Computed values

zinc blende indium arsenide (space group F-43m), Ar(i) defect, μ_i = μ_i(pure element) for every species / HSE (remark: a lower state may be missing; not checked against measurements) / formation energy with the Fermi level at midgap: 3.47 eV / most stable charge state with the Fermi level at midgap: 0.00 e / defect formation energy at the valence band maximum (q = 0): 3.47 eV
glassy InGaZnO4, O atom (bonded to 3 In; 3.83 Å from the defect) at interstitial H (charge -1; as H on metal; nearest metals Ga at 1.8 Å, In at 2.0 Å, Zn at 2.3 Å, Ga at 2.9 Å and In at 3.2 Å) / r²SCAN (remark: such values missed their lab check; a learned potential made the glass; usually not the lowest form at this charge; includes a lasting rearrangement of the glass) / ¹⁷O quadrupole coupling C_Q (eQV_zz/h): 4.71 MHz / quadrupolar asymmetry parameter η_Q: 0.26
diamond cubic silicon, Au(i) defect, q = +1 / r²SCAN (remark: rough, as an atom is too loosely held to be harmonic) / spring constant along the Au–Si axis for each of the 6 nearest Si atoms: 5.9 eV/Å²
gaseous Mo(C2H4)(CO)⁻, doublet, anion of: carbonyl(ethylene)molybdenum / ωB97X-D3(BJ) (remark: a ground state's spin is unsure) / Hirshfeld charge of the molybdenum atom: -0.01 e / total Hirshfeld charge of the C2H4 fragment: -0.49 e / q_Hirshfeld(CO): -0.51 e / Hirshfeld N_α − N_β for the Mo atom: 0.95 / Hirshfeld spin population on the ethylene ligand: 0.05 / Hirshfeld N_α − N_β for the carbonyl ligand: 0.00
amorphous WO3 with 4.1 OH/nm² (model of the native oxide on W), reaction O-H* + HfCl4 → O-HfCl3* + HCl at a full inhibitor layer of (dimethylamino)trimethylsilane (bound by SiMe3(NMe2) + H* → SiC3H9* + C2H7N; 2.7 per nm²), less one molecule per cell,, lateral cell area: 1.46 nm² / ωB97M-V//r2SCAN+rVV10 (remark: not checked against measurements; one patch of a glass that a learned potential made) / reaction energy from the separated reactants to the separated products: 0.17 eV
amorphous phase of In-Ga-Zn-O with 1:2:1 cation stoichiometry, In atom (with a share of the trapped electrons; neighbours O at 2.15, 2.17 and 2.18 Å; H at 2.43 Å; nearest metal Ga at 2.68 Å; 1.63 Å from the defect) at an O vacancy holding one H (charge -1; as H on metal; the missing O was bonded to 1 In and 2 Ga; nearest metals In at 1.6 Å, Ga at 1.7 Å, Ga at 2.0 Å, Zn at 3.4 Å and In at 3.8 Å) / LAK on r2SCAN geometries (remark: such values missed their lab check, which had only other elements; a learned potential made the glass; metals trap two of the electrons, and in HSE06 such forms are almost never as stable as charge +1) / quadrupole coupling constant C_Q of ¹¹⁵In: -393 MHz / quadrupolar asymmetry parameter η_Q: 0.45
α-quartz silica, N(O)–P(Si) pair, charge -1, spin 1/2, about C1 symmetry, nucleus: Si with 4 O at 1.61 to 1.62 Å, 3.03 Å from the atom with the most spin / r2SCAN on HSE06 geometries (remark: this charge is never the stable one; the isotropic part lacks core polarization) / A_iso(²⁹Si): -28.1 MHz / b(²⁹Si) (A∥ = a + 2b): -1.17 MHz
the reaction Mo(cyclo[C(CHCH3)CHCHCHCH])(EtCp)* → Mo(EtCp)* + cyclo[C(CHCH3)CHCHCHCH]* on Mo(110) / optB88-vdW//rev-vdW-DF2 (remark: this method puts whole depositions too far uphill) / energy of reaction with all species adsorbed separately: 0.02 eV
Si2H6 on acac-precovered Ru(0001) (2.5 acac/nm²), 1.59 nm² cell, acac: acetylacetonate / r2SCAN+rVV10//rev-vdW-DF2 (remark: the same calculation in rev-vdW-DF2 missed its lab check on clean surfaces; an adsorbate has partly split; an adsorbed state may be short-lived; it may split as it lands) / energy of adsorption (negative = exothermic): -4.65 eV
perovskite SrHfO3 with 1 Sc_Hf and 1 Ta_Hf substitutions in 8 formula units, lowest arrangement found, stress-free, space group P-1, pseudocubic axes a ≤ b ≤ c, single domain at 0 K and fixed strain / r2SCAN+rVV10 with PBEsol's Born charges and ε∞ (remark: this method missed its lab check) / lowest principal value of the static dielectric constant κ: 28.0 / intermediate principal static relative permittivity: 29.0 / largest principal component of the total (electronic + ionic) static dielectric tensor: 33.0
wurtzite gallium nitride (space group P63mc), v(Ga)–v(N) pair, charge -1, spin 1/2, about C1 symmetry, nucleus: Ga with 4 N at 1.93 to 1.95 Å, 1.93 Å from the atom with the most spin / DD-PBE0 on HSE06 geometries / e²qQ/h for ⁶⁹Ga: -9.80 MHz / Voronoi spin population of the atom: -0.002 electrons
rutile TiO2 with 1 P for Ti and 1 N for O in 8 formula units, lowest arrangement found, stress-free, space group P1 / r2SCAN+rVV10 (remark: not checked against measurements) / normalised weight w_O at the valence band edge: 0.58 / normalised weight w_N at the valence band edge: 0.32 / normalised weight w_Ti at the valence band edge: 0.10 / normalized projection of the CBM onto Ti atoms: 0.94 / normalized projection of the CBM onto O atoms: 0.05
AlN(0001) slab in which three of every four top aluminum atoms carry NH2 and the fourth carries NH3, reaction N-H* + Ru(acac)2(CO)2 → N-Ru(acac)(CO)2* + Hacac (Ru(acac)2(CO)2 = bis(acetylacetonato)dicarbonylruthenium), cell footprint 1.00 nm², gas pressure set to 10 Pa / transition-state theory on rev-vdW-DF2//r2SCAN+rVV10 (remark: this method missed its lab check on sticking probabilities; a higher saddle may lie on the way; no saddle was found; the polar slab has an unscreened field) / base-10 logarithm of the reactive sticking coefficient, 250 °C: -12.9
rhodium (space group Fm-3m), Mo solute substituting for Rh at the edge dislocation with Burgers vector 1/2⟨110⟩, b = 1/2⟨110⟩, ξ ∥ ⟨112⟩, (111) glide plane, defect repeated periodically every 9.3 Å along the line / GGA-PBEsol / d_NN(Mo) at the dislocation core: 2.61 Å / Löwdin Q(Mo), core site: 0.27 e / distance of the lowest-energy site from the dislocation core centre: 4.3 Å / excess Voronoi volume of its most stable site in the clean dislocation core: 4.8 %
pair of neutral Sr and Au atoms in vacuum, lowest electronic state identified / scalar-relativistic r2SCAN / HOMO level at 1.4 Å separation: -2.53 eV / HOMO level at 1.5 Å separation: -2.42 eV / HOMO level at 1.6 Å separation: -2.80 eV / HOMO level at 1.8 Å separation: -2.87 eV / HOMO level at 2 Å separation: -2.95 eV / HOMO level at 2.2 Å separation: -3.07 eV
capacitor at V = 0 (film: wurtzite Al0.67Sc0.33N (0001), both electrodes: TaN (111) with Ta termination), 8 cation planes in the film, cation-ordered with zigzag chains of the minority species, lattice mismatch taken up by straining the rock-salt TaN, sharp-interface monodomain model / RPBE on r2SCAN+rVV10 geometries (remark: the same calculation in r2SCAN+rVV10 missed its lab check; the electrode is strained by up to 5.4%; a band edge is near the Fermi level in r2SCAN+rVV10, so carriers may spill into the film; includes any change in the interface's bonding) / n-type Schottky barrier for P away from the electrode relative to P toward it: 0.67 eV